{"compound": "orthorhombic Sn2GaIn2Mg", "space_group": "Ibam, #72", "method": "optB88-vdW", "remark": "doubtful: it includes the strain energy of another functional's geometry", "energy of formation [eV/atom]": -0.01}